compound & space group & case & method & remark & ²⁷Al quadrupolar coupling constant [MHz] & integrated spin magnetization in the atom's Voronoi volume [electrons] \\
\hline
wurtzite AlN & P6$_{3}$mc & defect pair of a scandium dopant on an aluminum site and a germanium dopant on an aluminum site (Sc$_{\mathrm{Al}}$–Ge$_{\mathrm{Al}}$), charge 0, spin 1/2, about C1 symmetry, nucleus: Al with 4 N at 1.88 to 1.89 Å, 3.17 Å from the atom with the most spin & r2SCAN on HSE06 geometries & this charge is never the stable one & 1.66 & 0.014 \\
α-Al$_{2}$O$_{3}$ & - & ruthenium dopant on an aluminum site (Ru$_{\mathrm{Al}}$), charge -2, spin 1/2, about C1 symmetry, nucleus: Al with 6 O at 1.75 to 2.02 Å, 3.53 Å from the atom with the most spin & PBEsol on HSE06 geometries & this charge is never the stable one & -8.47 & 0.003 \\